According to r2SCAN+rVV10, initially bare anatase TiO2(001), after adsorbing 3.1 HF per nm² (1.28 nm² cell) (remark: a rebuilt layer, which a real surface needn't reach; from a provisional projection; the starting surface has a lower form) has a mean F-Ti ICOHP (added F bonded to 1 Ti) of -5.41 eV and a mean F-Ti bond order ICOBI (added F bonded to 1 Ti) of 0.76.